Simulation summary

HSE06 on r2SCAN geometries gives Cl interstitial at the vacancy-type Frank partial in cubic silicon (Si) (space group Fd3̄m) (Burgers vector 1/3⟨111⟩, line along ⟨110⟩, fault plane (111), core structure: 5/7 ring, with every atom fourfold, one defect per 15.4 Å of line) (remark: the same calculation in r2SCAN missed its lab check) a dislocation binding energy for a Fermi level 0.17 eV above the valence band maximum, positive if attractive of 2.21 eV and a dislocation binding energy for a Fermi level 0.92 eV above the valence band maximum, positive if attractive of 2.47 eV. RPBE on PBEsol geometries predicts that P on Pt's site at the 1/2⟨110⟩ 60° dislocation in Pt (space group Fm-3m) (Burgers vector 1/2⟨110⟩, line along ⟨110⟩, glide plane (111), one defect per 8.3 Å of line) (remark: the same calculation in r2SCAN missed its lab check in other metals) has an E_b to the dislocation, positive if attractive of 1.51 eV. DFT-PBEsol gives interstitial H at the 1/2⟨110⟩ 60° dislocation in Au (space group Fm-3m) (Burgers vector 1/2⟨110⟩, line along ⟨110⟩, glide plane (111), one defect per 8.7 Å of line) (remark: the same calculation in r2SCAN missed its lab check in other metals) an E_b to the dislocation, positive if attractive of 0.19 eV. HSE06 on r2SCAN geometries predicts that As on Ga's site at the Ga core of the perfect 60° dislocation in GaP (space group F-43m) (Burgers vector 1/2⟨110⟩, line along ⟨110⟩, glide plane (111), core structure: glide set, with a 5/7 ring and a single period, one defect per 15.4 Å of line) (remark: the same calculation in r2SCAN missed its lab check in Si) has a dislocation binding energy for a Fermi level 0.28 eV above the valence band maximum, positive if attractive of 1.59 eV and a dislocation binding energy for a Fermi level 1.51 eV above the valence band maximum, positive if attractive of 3.04 eV. dielectric-dependent r2SCAN hybrid on r2SCAN geometries gives interstitial Na at the perfect screw dislocation in cubic germanium (Ge) (space group Fd3̄m) (Burgers vector 1/2⟨110⟩, line along ⟨110⟩, core structure: glide set, reconstructed with a double period, one defect per 16.1 Å of line) (remark: the same calculation in r2SCAN missed its lab check in Si; the clean core has a lower form, which was corrected for; an electronic state is unsure) a defect–dislocation binding energy for q = +1, positive for attraction of 1.10 eV. HSE06 on r2SCAN geometries gives interstitial H at the Sb core of the 90° Shockley partial in GaSb (space group F-43m) (Burgers vector 1/6⟨112⟩, line along ⟨110⟩, glide plane (111), core structure: glide set, with the double-period reconstruction, one defect per 17.3 Å of line) (remark: the same calculation in r2SCAN missed its lab check in Si; includes the potential of a charged line, which depends on the cell; an electronic state is unsure) a dislocation binding energy for a Fermi level 0.1 eV above the valence band maximum, positive if attractive of 0.42 eV and a dislocation binding energy for a Fermi level 0.58 eV above the valence band maximum, positive if attractive of 1.35 eV. DFT-r2SCAN gives Cr_Ga at the perfect screw dislocation in cubic gallium arsenide (GaAs) (space group F4̄3m) (Burgers vector 1/2⟨110⟩, line along ⟨110⟩, core structure: glide set, reconstructed with a double period, one defect per 16.0 Å of line) (remark: this method missed its lab check in Si) a dislocation binding energy for a Fermi level 0.14 eV above the valence band maximum, positive if attractive of 0.78 eV and a dislocation binding energy for a Fermi level 0.79 eV above the valence band maximum, positive if attractive of 1.08 eV. HSE06 on r2SCAN geometries gives S on As's site at the As core of the 30° Shockley partial in AlAs (space group F-43m) (Burgers vector 1/6⟨112⟩, line along ⟨110⟩, glide plane (111), core structure: glide set, with its core atoms paired along the line, one defect per 16.1 Å of line) (remark: the same calculation in r2SCAN missed its lab check in Si; includes the potential of a charged line, which depends on the cell) a dislocation binding energy for a Fermi level 0.68 eV above the valence band maximum, positive if attractive of 0.23 eV and a dislocation binding energy for a Fermi level 1.34 eV above the valence band maximum, positive if attractive of 1.55 eV. RPBE on PBEsol geometries gives substitutional Al (Ta site) at the 1/2⟨111⟩ dislocation of screw character in cubic tantalum (Ta) (space group Im3̄m) (1/2⟨111⟩ dislocation, line along ⟨111⟩, one defect every 8.5 Å along the dislocation) (remark: the same calculation in r2SCAN missed its lab check) an E_b to the dislocation, positive if attractive of 0.27 eV. DFT-r2SCAN gives Cu_i at a pure-edge threading dislocation with b = 1/3⟨11-20⟩ in hexagonal gallium nitride (GaN) (space group P6₃mc) (Burgers vector 1/3⟨11-20⟩, line along [0001], glide plane (1-100), core structure: 8 ring, one defect per 10.4 Å of line) (remark: this method missed its lab check in Si; the clean core has a lower form, which was corrected for; the core shifts or is rebuilt, so it depends on the defects' spacing) a dislocation binding energy for a Fermi level 0.5 eV above the valence band maximum, positive if attractive of 4.37 eV and a dislocation binding energy for a Fermi level 2.03 eV above the valence band maximum, positive if attractive of 5.50 eV. HSE06 on r2SCAN geometries predicts that Si-site Be at the Si-core 90° partial (Shockley type, basal plane) in hexagonal silicon carbide (SiC) (space group P6₃mc) (4H polytype, Burgers vector 1/3⟨1-100⟩, line along ⟨11-20⟩, glide plane (0001), core structure: glide set, with the double-period reconstruction, one defect per 12.3 Å of line) (remark: the same calculation in r2SCAN missed its lab check in Si) has a dislocation binding energy for a Fermi level 0.6 eV above the valence band maximum, positive if attractive of 4.05 eV and a dislocation binding energy for a Fermi level 2.91 eV above the valence band maximum, positive if attractive of 0.31 eV. HSE06 on r2SCAN geometries gives Lomer edge dislocation with an Na interstitial in cubic carbon (C) (space group Fd3̄m) (Burgers vector 1/2⟨110⟩, line along ⟨110⟩, glide plane (001), core structure: 5/7 ring, one defect per 10.1 Å of line) (remark: the same calculation in r2SCAN missed its lab check in Si; the crystal between the cell's cores is strongly sheared) a dislocation binding energy for a Fermi level 0.03 eV above the valence band maximum, positive if attractive of 9.31 eV and a dislocation binding energy for a Fermi level 4.49 eV above the valence band maximum, positive if attractive of 12.56 eV.